{"compound": "Mg5CuO6", "space_group": "C2", "method": "Slack's formula on r2SCAN+U's elastic constants", "κ_lat at room temperature from Slack's equation [W m-1 K-1]": 16.1}
{"compound": "Ta3TiCu3O11", "space_group": "P6_322", "method": "r2SCAN+U", "formation energy per atom [eV atom⁻¹]": -2.53}
{"compound": "MoTiLi2O6", "space_group": "R3", "method": "r²SCAN", "mass density [g/cm³]": 4.20, "formation energy ΔEcp relative to the most competing phases [meV/atom]": 51, "atomisation energy per atom [eV atom⁻¹]": 5.62}
{"compound": "CdPbF6", "space_group": "R-3", "method": "r²SCAN", "shear modulus G [GPa]": 14, "elastic modulus (E) [GPa]": 33}
{"compound": "(10-11)-oriented platinum monoboride surface", "space_group": "P6_3/mmc", "method": "r²SCAN", "work function φ [eV]": 5.46}
{"compound": "bismuth monophosphide", "space_group": "Pnma", "method": "HSE06+D3", "average volume per atom [Å3/atom]": 23.4}
{"compound": "BeAg2GeS4", "space_group": "I-4", "method": "r²SCAN", "average volume per atom [Å3/atom]": 19.8}
{"compound": "Mg3InO4", "space_group": "Pm-3m", "method": "r²SCAN", "shear modulus G [GPa]": 77, "elastic modulus (E) [GPa]": 198}
{"compound": "BeZr2Si2As2", "space_group": "P-4m2", "method": "GGA-PBEsol", "net magnetization [μ_B/atom]": 0.00}
{"compound": "KCuO2", "space_group": "Cmcm", "system": "temperature: 300", "method": "Boltzmann equation in the hybrid HSE06", "mean phonon thermal conductivity at room temperature from Boltzmann transport with the HSE06 hybrid functional [W m-1 K-1]": 6.45, "HSE06 lattice thermal conductivity along the least conductive direction at room temperature [W m-1 K-1]": 1.78, "lattice thermal conductivity anisotropy κ_max/κ_min at room temperature (HSE06)": 8.3, "mode-averaged phonon linewidth normalized by frequency at room temperature with the HSE06 hybrid functional [%]": 2.7, "relative coherence contribution to the lattice thermal conductivity at room temperature (BTE, HSE06) [%]": 4.79}
{"compound": "BeZr6B11", "space_group": "P-62m", "method": "r²SCAN", "calculated band gap [eV]": 0.00}
{"compound": "(0001)-oriented AlGeSe surface", "space_group": "R-3m", "method": "r2SCAN+rVV10", "γ_surf [J/m²]": 0.12}
{"compound": "V3Nb4AlO16", "space_group": "Pmm2", "method": "HSE06, on the structure from r2SCAN+U, of the electrons alone, at long wavelengths", "real part of the refractive index": 2.312, "birefringence": 0.039}
{"compound": "KBaYWO6", "space_group": "F-43m", "method": "r²SCAN", "formation energy per atom [eV atom⁻¹]": -3.00}
{"compound": "(10-11)-oriented W2ZrN4 surface", "space_group": "P-31m", "method": "r²SCAN", "γ_surf [J/m²]": 2.41}
{"compound": "Mg3Ga2Sb2TeSe2", "space_group": "Imm2", "system": "(031) surface", "method": "r2SCAN+rVV10", "γ_surf [J/m²]": 0.69}
{"compound": "HfVB2O6", "space_group": "R-3", "system": "temperature: 300, grain: 50", "method": "Boltzmann equation in the hybrid HSE06", "remark": "without scattering by spins", "mean phonon thermal conductivity at room temperature from Boltzmann transport with the HSE06 hybrid functional [W m-1 K-1]": 11.58, "HSE06-BTE phonon thermal conductivity at room temperature, minimised over all directions [W m-1 K-1]": 9.76, "lattice thermal conductivity anisotropy ratio κ_max/κ_min at room temperature (BTE, HSE06)": 1.28, "orientation-averaged phonon thermal conductivity at room temperature for a crystallite size of 50 nm, calculated with the HSE06 hybrid functional [W m-1 K-1]": 5.2}
{"compound": "IrMgBa2O6", "space_group": "Fm-3m", "method": "r²SCAN", "shear modulus G [GPa]": 80, "elastic modulus (E) [GPa]": 201}
{"compound": "PtCo2Rb2Te6", "space_group": "P-31m", "system": "temperature: 300", "method": "Boltzmann equation in r2SCAN", "directionally averaged lattice contribution to the thermal conductivity at room temperature (DFT, r2SCAN) [W m-1 K-1]": 1.76, "lattice contribution to the thermal conductivity along the least conducting axis at room temperature, calculated by solving the BTE with the r²SCAN functional [W m-1 K-1]": 0.66, "ratio of maximum to minimum directional lattice thermal conductivity at room temperature from the Boltzmann transport equation with the r2SCAN functional": 3.52, "⟨Γ/ω⟩ (phonon BTE, r2SCAN, 300 K) [%]": 1.80, "relative coherence contribution to the lattice thermal conductivity at room temperature (BTE, r2SCAN) [%]": 6.00}
{"compound": "GaInSe3", "space_group": "Cc", "system": "bands: hse06, direction: fastest, kelvin: 300, field: 100, length: 50, alpha: 0.43", "method": "ensemble Monte Carlo (on r2SCAN's valleys corrected by HSE06, with an input set by hand)", "remark": "with an input chosen by hand", "peak drift velocity vp of electrons [10⁷ cm/s]": 1.39, "electric field to reach 90% of the maximum electron drift velocity [kV/cm]": 19, "field Ep at the maximum of the electron velocity-field characteristic [kV/cm]": 25, "drop in electron drift velocity from its peak to its value at twice the peak field [%]": 28, "electron drift velocity vd at E = 100 kV/cm [10⁷ cm/s]": 0.79, "average electron energy at 100 kV/cm [eV]": 0.694}
{"compound": "Rh3La5", "space_group": "P4/ncc", "method": "r²SCAN", "compression modulus [GPa]": 54}
{"compound": "TiLaSrO4", "space_group": "I4mm", "system": "double counting: following, bands: r2scan, kelvin: 600", "method": "r2SCAN+DMFT at 600 K, paramagnetic, with an assumed rate for phonons", "remark": "with mostly assumed scattering", "DMFT resistivity in the paramagnetic state at 600 K [μΩ cm]": 179}
{"compound": "Sn3RhTc2Pa3", "space_group": "C2/m", "method": "r2SCAN, from the Fermi surface", "average unscreened plasma frequency [eV]": 1.86}
{"compound": "Ti4CsGe4Te4", "space_group": "Cmmm", "method": "r²SCAN", "formation energy per atom [eV atom⁻¹]": -0.73}